hybrid DFT (HSE06) run on polar orthorhombic (Pca21) HfO2 with Zr on 75% of the cation sites, with the dopants filling adjacent cation planes in turn, normal to the polar phase's a axis, stress-free, Zr24Hf8O64 cell, single domain, axis 1 the long one and 3 along the polarization as counted from fluorite (remark: not checked against measurements) finished: second-order elastic constant C44 = 93 GPa, second-order elastic constant C55 = 86 GPa, second-order elastic constant C66 = 126 GPa
DFT-LDA run on anatase TiO2:Sc,Sb (4 Sc and 4 Sb at Ti sites, 8-formula-unit cell), lowest arrangement found, stress-free, space group I-4m2, the ideal anatase cell's axes a ≤ b, single domain at 0 K and fixed strain (remark: the same calculation in r2SCAN+rVV10 missed its lab check) finished: large-signal εr (E ∥ b, ±1 MV/cm) = 10.7, induced polarization ΔP along b at E = 1 MV/cm = 0.86 μC/cm², stored energy density ∫E dP from 0 to 1 MV/cm along b = 0.43 J/cm³
RPBE on rescaled rev-vdW-DF2 geometries run on single Sb-for-Ni substitution in the outermost atomic layer of the Ni-terminated (100) facet of δ-Ni2Si, axes b < a < c (remark: the same calculation in rev-vdW-DF2 missed its lab check on pure metals; reference state: run without spin, though it may be magnetic) finished: ΔE_seg (this site minus the equivalent site at 4.4 Å depth) = -3.96 eV
optB88-vdW//r2SCAN+rVV10 run on clean W(110), reaction Hf(MeCp)2Me(OMe) → C14H19HfO* + H* (by C-H scission; Hf(MeCp)2Me(OMe) = methoxo(methyl)bis(methylcyclopentadienyl)hafnium) at a full inhibitor layer of acetylacetone (enol) (bound by Hacac → C5H7O2* + ½ H2; 2.7 per nm²), 1.48 nm² cell (remark: not checked against measurements) finished: reaction energy with the products still adsorbed, referenced to the separated reactants = 0.25 eV
scalar-relativistic r2SCAN run on an isolated pair of neutral Ga and Kr atoms, lowest electronic state found, relative to the separate atoms (remark: not checked against measurements) finished: V(r = 3.25 Å) = -0.004 eV
DFT (r2SCAN) run on NbC in Fm-3m, hydrogen trapped by the niobium vacancy, H next to 1 C finished: minimum H-C distance = 1.10 Å, H distance to the closest unrelaxed C site (occupied sites only) = 1.09 Å, distance from H to the nearest Nb vacancy = 1.2 Å
r2SCAN-D4//PBE0-D3(BJ) run on the gas-phase reaction In(iPr)Cl2 → InHCl2 + propene (remark: not checked against measurements) finished: reaction enthalpy change, ΔH_rxn (298 K) = 101.8 kJ mol⁻¹
r2SCAN + transition-state theory run on V_O in amorphous In-Ga-Zn-O (In:Ga:Zn = 2:1:2 at. ratio), 161-atom sample no. 7 (remark: a learned potential made the glass; not checked against measurements) finished: log10 D_eff [cm²/s] (T = 100 °C, EF = CBM, trapping at q = 0) = -19.4, log10 D_eff [cm²/s] (T = 200 °C, EF = CBM, trapping at q = 0) = -15.4, log10 D_eff [cm²/s] (T = 300 °C, EF = CBM, trapping at q = 0) = -12.9, log10 D_eff [cm²/s] (T = 400 °C, EF = CBM, trapping at q = 0) = -11.1
HSE06-D3(BJ)//r2SCAN+rVV10 run on (01-12) GaF3 at the fivefold site, reaction Ga(NMe2)2* + F* + HNMe2(g) → Ga(NMe2)3* + HF(g) at a top Ga atom (originally bonded to 5 F), 2.01 nm² cell (remark: not checked against measurements; a state may be metastable) finished: reaction energy of the ligand's uptake = 0.23 eV
HSE06 ΔSCF on r2SCAN geometries run on low-density a-InGaZnO4 (ρ = 5.53 g/cm³), In atom (with a share of the trapped electrons; neighbours O at 2.13, 2.14 and 2.53 Å; nearest metal Ga at 2.77 Å; 3.12 Å from the defect) at interstitial H (charge -1; as a hydroxyl; nearest metals Ga at 2.4 Å, Zn at 2.5 Å, In at 3.1 Å, Ga at 3.4 Å and Zn at 3.6 Å) (remark: not checked against measurements; a learned potential made the glass; metals trap two of the electrons, and in HSE06 such forms are almost never as stable as charge +1; includes a lasting rearrangement of the glass; without the cell's charged background, about 0.2 eV higher per unit of positive charge) finished: In 3d chemical shift in binding energy, referenced to the average of all In sites in the defect-free film = -0.21 eV
PBE0-D3(BJ)/SMD//B3LYP-D4 with 12 explicit outer waters run on aqueous complexation reaction [Ru(H2O)6]³⁺ + S2O3²⁻ = [Ru(S2O3)(H2O)5]⁺ + H2O, ligand, in any protonation state: thiosulfate (remark: the same calculation in ωB97M-V/SMD missed its lab check; the method's mean absolute error on like measurements is 2.2 log units) finished: log stability constant (log₁₀ K) at 25 °C = 13.2
HSE06-D3(BJ)//r2SCAN+rVV10 run on amorphous HfO2 film surface carrying 6.7 fluorine atoms per nm², reaction HfH3* + F* + SiH4(g) → HfH4* + SiH3F(g) at a top Hf atom (originally bonded to 5 F and 1 O), 1.19 nm² cell (remark: not checked against measurements; one patch of a glass that a learned potential made; the surface is metastable, as it has a lower form) finished: reaction energy of the ligand's uptake = 0.90 eV